## CuSb2 in Pa-3
r²SCAN, from the optical spectrum results
ħω_p (Drude): 5.24 eV